First-principles data

* ordered Si$_{0.25}$Ge$_{0.75}$O$_2$ (P1, triclinic): HSE06+BSE exciton binding energy (lowest direct state) 1.190 eV, energy of the lowest optically active exciton 4.824 eV, n$_{BSE}$(589 nm) 1.672
* Ca$_2$MoSeO$_8$ (I$\bar{4}$, tetragonal): HSE06+BSE exciton binding energy (lowest direct state) 1.968 eV, energy of the lowest optically active exciton 4.125 eV, n$_{BSE}$(589 nm) 2.002
* lithium hexafluorosilicate (P$\bar{3}$1m, trigonal), in the unit cell of Li$_2$TiF$_6$: HSE06+BSE exciton binding energy (lowest direct state) 2.463 eV, energy of the lowest optically active exciton 8.506 eV, n$_{BSE}$(589 nm) 1.455
* tetragonal magnesium fluoride: HSE06+BSE exciton binding energy (lowest direct state) 1.711 eV, energy of the lowest optically active exciton 8.139 eV, n$_{BSE}$(589 nm) 1.421 [expt.: refractive index = 1.38 (tetragonal, anisotropic)]